DFT results

[r2SCAN meta-GGA] Ta3B4 (Immm), Sc incorporated on the Ta sublattice (Sc_Ta) (7-fold site), 1 out of 15: lattice constant a = 3.129 Å, lattice constant b = 3.300 Å, lattice constant c = 14.03 Å, mean distance from the doped site to its 7 nearest neighbours = 2.420 Å, change in volume per atom = 0.440 %
[Stillinger-Weber (force field)] HgZn4Se4Te (Cm): volume = 25 Å³/atom